a mean-field microkinetic model on r2SCAN+rVV10//rev-vdW-DF2 (worse than guessing on published processes) run on Mo growth on Mo(110) by thermal ALD, half-cycle A: Mo(C6H6)2, half-cycle B: CH3CH(CH3)OH, doses: 10 Pa for 2 s then 100 Pa for 10 s, with 5 s purges (remark: this model missed its lab check; the model has no sink for the precursor's carbon, so any that stays limits growth; no growth of Mo, with solid MoC favoured; that may be false, as this functional puts deposition too far uphill; the lack of growth may be false, as a ligand can't leave in the model) finished: net Mo gain per ALD cycle at a substrate temperature of 100 °C = 0.00 atoms/nm²